Simulation summary

crystal; symmetry; case; functional; remark; Hf-177 isotropic HFCC [MHz]; ¹⁷⁷Hf dipolar HFC A_dip (A∥ = A_iso + 2A_dip) [MHz]
o-hafnium oxide; #29; complex formed by an interstitial H atom and a substitutional C impurity at the O site, charge 0, spin 1/2, on the O site with 3 Hf at a mean 2.10 Å, about C1 symmetry, nucleus: Hf with 6 O at 2.05 to 2.27 Å and 1 C at 2.27 Å, 2.27 Å from the atom with the most spin; r2SCAN on HSE06 geometries; "this charge is never the stable one; the electron may be partly the host's own; the isotropic part lacks core polarization"; 66.7; 7.25